According to r2SCAN+rVV10, LiClO2 in P42/ncm has an electron mass (in the ab plane) of 0.92 m_e and an electron mass (along c) of 2.8 m_e.
At the r²SCAN level, hexagonal LaPtAl intermetallic in #189 shows an interband ε2 (3 eV) of 10 and an interband ε2 (5 eV) of 9.0.
At the r2SCAN+U+rVV10 level, Cs3K3MnBr8 in R-3m shows a nearest neighbours (Mn–Br) of 2.75 Å, a nearest neighbours (K–Br) of 3.23 Å and a nearest neighbours (Cs–Br) of 3.53 Å.
At the r²SCAN level, rhombohedral MnCo2Zn2 intermetallic in #166 shows a mean Bader basin volume (Mn) of 11.4 Å³, a mean Bader basin volume (Co) of 12.7 Å³ and a mean Bader basin volume (Zn) of 12.2 Å³.